B3LYP predicts that trigonal GaSbBN3 (space group P3m1) has a computed energy gap of 0.00 eV.
PBE0 gives tetragonal Pb3ZrTi2O9 (space group P4/mmm) a computed energy gap of 3.60 eV.
GLLB-SC predicts that NaSbF6 (space group Fm-3m) has a computed energy gap of 9.31 eV.
LDA predicts that trigonal PbSi2CGe2 (space group P3m1) (cell parameters taken from HfSi2CGe2) has a computed energy gap of 0.00 eV.
PBE predicts that tetragonal ordered CdSe0.4Te0.6 (space group I-4m2) (4 GPa) has a computed energy gap of 0.64 eV. In experiments on CdSe0.4Te0.6 (alloy) at ambient pressure, the band gap is 1.32 eV (minimum of gap versus composition).
PBEsol gives Ba2MnFeO6 (space group P4/mmm) (+3% biaxial strain in the (001) plane) a computed energy gap of 0.00 eV.
HSE06@PBE predicts that a nanosheet of BiGe2SbS5 has a computed energy gap of 1.08 eV.
r2SCAN predicts that orthorhombic La3CeO4 (space group Amm2) (15 GPa) has a computed energy gap of 0.21 eV.